the aqueous cleavage of the Si-N bond of Si(NH2)3-NH2 (a cluster model of silicon nitride) by water (helped by H3PO4), 3 further explicit waters, etchant at 1 mol/L, associative path / ωB97M-V/SMD//B3LYP-D4 (remark: this method missed its lab check) / electronic energy of the third intermediate relative to the separated reactants (adduct): -161.9 kJ/mol / electronic energy of the fourth transition state relative to the separated reactants (Si-N breaks): -109.6 kJ/mol / electronic energy of the product complex relative to the separated reactants: -219.5 kJ/mol
the aqueous cleavage of the Si-N bond of Si(NH2)3-NHSiH3 (a cluster model of silicon nitride) by water (helped by F⁻), 3 further explicit waters, etchant at 1 mol/L, associative path / ωB97M-V/SMD//B3LYP-D4 (remark: this method missed its lab check) / electronic energy of the third intermediate relative to the separated reactants (adduct): -33.4 kJ/mol / electronic energy of the fourth transition state relative to the separated reactants (Si-N breaks): -20.9 kJ/mol / electronic energy of the product complex relative to the separated reactants: -71.6 kJ/mol
the aqueous cleavage of the Si-N bond of SiCl(OH)2-NHSiH3 (a cluster model of nitride with leftover Cl) by water, 3 further explicit waters, in pure water, associative path / ωB97M-V/SMD//B3LYP-D4 (remark: this method missed its lab check) / electronic energy of the third intermediate relative to the separated reactants (adduct): -70.6 kJ/mol / electronic energy of the fourth transition state relative to the separated reactants (Si-N breaks): -41.7 kJ/mol / electronic energy of the product complex relative to the separated reactants: -65.5 kJ/mol
aqueous acidic Si–N hydrolysis in a silicon nitride cluster model (ring SiF2NH(SiH2NH)2, site SiF2-NH, acid H3O⁺), 3 further explicit waters, etchant at 1 mol/L, associative path / ωB97M-V/SMD//B3LYP-D4 (remark: this method missed its lab check) / electronic energy of the third intermediate relative to the separated reactants (adduct): -63.5 kJ/mol / electronic energy of the fourth intermediate relative to the separated reactants (adduct): -61.3 kJ/mol / electronic energy of the fourth transition state relative to the separated reactants (H transfer): -46.2 kJ/mol / electronic energy of the fifth intermediate relative to the separated reactants (adduct): -68.3 kJ/mol / electronic energy of the fifth transition state relative to the separated reactants (Si-O forms): -55.2 kJ/mol / electronic energy of the sixth intermediate relative to the separated reactants (adduct): -114.4 kJ/mol
the aqueous cleavage of the Si-N bond of Si(NH2)3-NHSi(OH)3 (a cluster model of silicon nitride) by HF2⁻, 3 further explicit waters, etchant at 1 mol/L, associative path / ωB97M-V/SMD//B3LYP-D4 (remark: this method missed its lab check) / electronic energy of the third intermediate relative to the separated reactants (adduct): -88.4 kJ/mol / electronic energy of the fourth transition state relative to the separated reactants (Si-N breaks): -80.2 kJ/mol / electronic energy of the product complex relative to the separated reactants: -136.8 kJ/mol
the aqueous cleavage of the Y-O bond of YCl2(H2O)-OY(OH)2(H2O) (a cluster model of Y2O3) by HF2⁻, 3 further explicit waters, etchant at 1 mol/L, a path on which the metal first binds the new group / ωB97M-V/SMD//B3LYP-D4 (remark: this method missed its lab check; includes the metal's uptake of water; the metal may hold too few waters; forms with a further bridge, which can be much lower, were left out) / electronic energy of the third intermediate relative to the separated reactants (with the bond whole and a new group other than water on the metal): -214.2 kJ/mol / electronic energy of the fourth transition state relative to the separated reactants (Y-O breaks): -196.3 kJ/mol / electronic energy of the product complex relative to the separated reactants: -216.3 kJ/mol
the aqueous cleavage of the Si-O bond of Si(OSiH3)2F-OSiH3 (a cluster model of SiO2) by water (helped by NH4⁺), 3 further explicit waters, etchant at 1 mol/L, associative path / ωB97M-V/SMD//B3LYP-D4 (remark: this method missed its lab check) / electronic energy of the third intermediate relative to the separated reactants (adduct): -14.5 kJ/mol / electronic energy of the fourth transition state relative to the separated reactants (Si-O breaks): -13.5 kJ/mol / electronic energy of the product complex relative to the separated reactants: -32.7 kJ/mol
cleavage of the Si–O bond by NH3 in water for the Si(OSiH3)2F-OSiH3 cluster model of SiO2, 3 further explicit waters, etchant at 1 mol/L, associative path / ωB97M-V/SMD//B3LYP-D4 (remark: this method missed its lab check) / electronic energy of the third intermediate relative to the separated reactants (adduct): -25.9 kJ/mol / electronic energy of the fourth intermediate relative to the separated reactants (adduct): -26.2 kJ/mol / electronic energy of the product complex relative to the separated reactants: -49.3 kJ/mol
the aqueous cleavage of the Si-N bond of Si(OSiH3)2(NH2)-NHSiH3 (a cluster model of silicon oxynitride) by HF2⁻, 3 further explicit waters, etchant at 1 mol/L, associative path / ωB97M-V/SMD//B3LYP-D4 (remark: this method missed its lab check) / electronic energy of the third intermediate relative to the separated reactants (adduct): -88.4 kJ/mol / electronic energy of the fourth transition state relative to the separated reactants (H transfer): -68.8 kJ/mol / electronic energy of the fourth intermediate relative to the separated reactants (adduct): -78.5 kJ/mol / electronic energy of the fifth transition state relative to the separated reactants (Si-N breaks): -71.9 kJ/mol / electronic energy of the product complex relative to the separated reactants: -131.3 kJ/mol
cleavage of the Ge–O bond by HCl in water for the Ge(OH)F2-OGe(OH)3 cluster model of GeO2, 3 further explicit waters, etchant at 1 mol/L, its parts already together, associative path / ωB97M-V/SMD//B3LYP-D4 (remark: this method missed its lab check) / electronic energy of the third intermediate relative to the separated reactants (adduct): -80.0 kJ/mol / electronic energy of the fourth transition state relative to the separated reactants (Ge-O breaks): -61.2 kJ/mol / electronic energy of the product complex relative to the separated reactants: -78.6 kJ/mol
Ga–O bond cleavage in Ga(OH)2(H2O)-OGa(OH)2(H2O) (Ga2O3 cluster model) by HO2⁻ in aqueous solution with the anion's O–O bond left intact, 3 further explicit waters, etchant at 1 mol/L, a path on which the metal first binds the new group / ωB97M-V/SMD//B3LYP-D4 (remark: this method missed its lab check; includes the metal's uptake of water; the metal may hold too few waters; forms with a further bridge, which can be much lower, were left out) / electronic energy of the third intermediate relative to the separated reactants (with the bond whole and a new group other than water on the metal): -136.9 kJ/mol / electronic energy of the fourth transition state relative to the separated reactants (Ga-O breaks): -97.9 kJ/mol / electronic energy of the product complex relative to the separated reactants: -114.6 kJ/mol
water attack on cluster-modeled SiGe (SiH(OH)2-GeH3) with Si-Ge bond rupture in aqueous solution, 3 further explicit waters, in pure water, associative path / ωB97M-V/SMD//B3LYP-D4 (remark: this method missed its lab check) / electronic energy of the third intermediate relative to the separated reactants (with the bond broken and a new group on the center): -0.2 kJ/mol / electronic energy of the fourth transition state relative to the separated reactants (H transfer): 4.5 kJ/mol / electronic energy of the product complex relative to the separated reactants: -126.5 kJ/mol
the aqueous cleavage of the Si-N bond of Si(NH2)2F-NHSiH3 (a cluster model of silicon nitride) by HF with acetic acid, 3 further explicit waters, etchant at 1 mol/L, its parts already together, associative path / ωB97M-V/SMD//B3LYP-D4 (remark: this method missed its lab check) / electronic energy of the third intermediate relative to the separated reactants (adduct): -158.1 kJ/mol / electronic energy of the fourth transition state relative to the separated reactants (H transfer): -155.4 kJ/mol / electronic energy of the fourth intermediate relative to the separated reactants (adduct): -168.6 kJ/mol / electronic energy of the fifth transition state relative to the separated reactants (H transfer): -164.3 kJ/mol / electronic energy of the fifth intermediate relative to the separated reactants (adduct): -192.8 kJ/mol / electronic energy of the sixth transition state relative to the separated reactants (Si-N breaks): -161.6 kJ/mol
H3PO4-aided aqueous reaction of water with the SiO2 model cluster SiF3-OSiH3 that breaks the Si–O bond, 3 further explicit waters, etchant at 1 mol/L, associative path / ωB97M-V/SMD//B3LYP-D4 (remark: this method missed its lab check) / electronic energy of the third intermediate relative to the separated reactants (adduct): -28.0 kJ/mol / electronic energy of the fourth transition state relative to the separated reactants (Si-O breaks): -15.1 kJ/mol / electronic energy of the product complex relative to the separated reactants: -40.4 kJ/mol
Si(OH)F2-H + CH3CO3H reaction (Si–H oxidation, aqueous), 3 further explicit waters, etchant at 1 mol/L, multistep oxidation / ωB97M-V/SMD//B3LYP-D4 (remark: this method missed its lab check) / electronic energy of the third intermediate relative to the separated reactants (adduct): -40.9 kJ/mol / electronic energy of the product complex relative to the separated reactants: -500.0 kJ/mol
cleavage of the Si–O bond by NH3 in water for the SiF3-OSi(OH)3 cluster model of SiO2, 3 further explicit waters, etchant at 1 mol/L, associative path / ωB97M-V/SMD//B3LYP-D4 (remark: this method missed its lab check) / electronic energy of the third intermediate relative to the separated reactants (adduct): -76.8 kJ/mol / electronic energy of the fourth transition state relative to the separated reactants (H transfer): -76.4 kJ/mol / electronic energy of the fourth intermediate relative to the separated reactants (adduct): -79.2 kJ/mol / electronic energy of the fifth transition state relative to the separated reactants (Si-O breaks): -71.5 kJ/mol / electronic energy of the product complex relative to the separated reactants: -82.1 kJ/mol
Si-N bond breaking by 2 HF (aqueous, Si3N4 cluster model Si(NH2)3-NHSiH3), 3 further explicit waters, etchant at 1 mol/L, its parts already together, associative path / ωB97M-V/SMD//B3LYP-D4 (remark: this method missed its lab check) / electronic energy of the third intermediate relative to the separated reactants (adduct): -184.7 kJ/mol / electronic energy of the fourth transition state relative to the separated reactants (H transfer): -146.5 kJ/mol / electronic energy of the fourth intermediate relative to the separated reactants (adduct): -148.7 kJ/mol / electronic energy of the fifth transition state relative to the separated reactants (H transfer): -133.4 kJ/mol / electronic energy of the fifth intermediate relative to the separated reactants (adduct): -150.3 kJ/mol / electronic energy of the sixth transition state relative to the separated reactants (Si-N breaks): -136.9 kJ/mol
aqueous cleavage of the Si-O bond of SiF3-OSiH3 (a cluster model of SiO2) by water (helped by NH4⁺), 3 further explicit waters, etchant at 1 mol/L, associative path / ωB97M-V/SMD//B3LYP-D4 (remark: this method missed its lab check) / electronic energy of the third intermediate relative to the separated reactants (adduct): -27.9 kJ/mol / electronic energy of the fourth transition state relative to the separated reactants (Si-O breaks): -24.6 kJ/mol / electronic energy of the product complex relative to the separated reactants: -28.5 kJ/mol
aqueous cleavage of the Si-N bond of SiH2(NH2)-NHSiH3 (a cluster model of hydrogen-rich nitride or polysilazane) by F⁻, 3 further explicit waters, etchant at 1 mol/L, associative path / ωB97M-V/SMD//B3LYP-D4 (remark: this method missed its lab check) / electronic energy of the third intermediate relative to the separated reactants (adduct): -57.8 kJ/mol / electronic energy of the fourth transition state relative to the separated reactants (H transfer): -29.4 kJ/mol / electronic energy of the fourth intermediate relative to the separated reactants (adduct): -40.2 kJ/mol / electronic energy of the fifth transition state relative to the separated reactants (Si-N breaks): -31.5 kJ/mol / electronic energy of the product complex relative to the separated reactants: -71.4 kJ/mol
SiON wet-etch step in which HF cleaves the Si-O bond of the model cluster Si(OSiH3)2(NH2)-OSiH3 in water, 3 further explicit waters, etchant at 1 mol/L, associative path / ωB97M-V/SMD//B3LYP-D4 (remark: this method missed its lab check) / electronic energy of the third intermediate relative to the separated reactants (adduct): -79.0 kJ/mol / electronic energy of the fourth intermediate relative to the separated reactants (adduct): -78.8 kJ/mol / electronic energy of the product complex relative to the separated reactants: -102.5 kJ/mol
the aqueous cleavage of the Si-O bond of SiF3-OSi(CH3)3 (a cluster model of a silylated oxide or low-k film) by H3PO4, 3 further explicit waters, etchant at 1 mol/L, associative path / ωB97M-V/SMD//B3LYP-D4 (remark: this method missed its lab check) / electronic energy of the third intermediate relative to the separated reactants (adduct): -56.4 kJ/mol / electronic energy of the fourth transition state relative to the separated reactants (Si-O breaks): -16.3 kJ/mol / electronic energy of the product complex relative to the separated reactants: -33.0 kJ/mol
cleavage by aqueous H3PO4 of the Nb–N bond in a NbO(OH)2-NHNbO(OH)2 cluster modeling the oxidized surface of niobium nitride, 3 further explicit waters, etchant at 1 mol/L, a path on which the metal first binds the new group / ωB97M-V/SMD//B3LYP-D4 (remark: this method missed its lab check; includes the metal's uptake of water; the metal may hold too few waters; forms with a further bridge, which can be much lower, were left out) / electronic energy of the third intermediate relative to the separated reactants (with the bond whole and a new group other than water on the metal): -182.0 kJ/mol / electronic energy of the fourth transition state relative to the separated reactants (Nb-N breaks): -153.8 kJ/mol / electronic energy of the product complex relative to the separated reactants: -220.5 kJ/mol
aqueous cleavage of the Hf-O bond of Hf(OH)3-OZr(OH)3 (a cluster model of doped or mixed HfO2) by H2O2 (keeping its O-O bond), 3 further explicit waters, etchant at 1 mol/L, a path on which the metal first binds the new group / ωB97M-V/SMD//B3LYP-D4 (remark: this method missed its lab check; includes the metal's uptake of water; the metal may hold too few waters; forms with a further bridge, which can be much lower, were left out) / electronic energy of the third intermediate relative to the separated reactants (with the bond whole and a new group other than water on the metal): -171.2 kJ/mol / electronic energy of the fourth transition state relative to the separated reactants (2 H transfers): -107.5 kJ/mol / electronic energy of the fourth intermediate relative to the separated reactants (with the bond whole and a new group other than water on the metal): -122.4 kJ/mol / electronic energy of the fifth transition state relative to the separated reactants (Hf-O breaks): -110.6 kJ/mol / electronic energy of the product complex relative to the separated reactants: -130.5 kJ/mol
Si–N bond scission in Si(NH2)3-NHSi(CH3)3, a molecular model of SiCN, via acidic hydrolysis with H3O⁺ in water, 3 further explicit waters, etchant at 1 mol/L, associative path / ωB97M-V/SMD//B3LYP-D4 (remark: this method missed its lab check) / electronic energy of the third intermediate relative to the separated reactants (adduct): -169.7 kJ/mol / electronic energy of the fourth transition state relative to the separated reactants (H transfer): -121.1 kJ/mol / electronic energy of the fourth intermediate relative to the separated reactants (adduct): -121.9 kJ/mol / electronic energy of the fifth transition state relative to the separated reactants (H transfer): -106.8 kJ/mol / electronic energy of the fifth intermediate relative to the separated reactants (adduct): -148.7 kJ/mol / electronic energy of the product complex relative to the separated reactants: -206.5 kJ/mol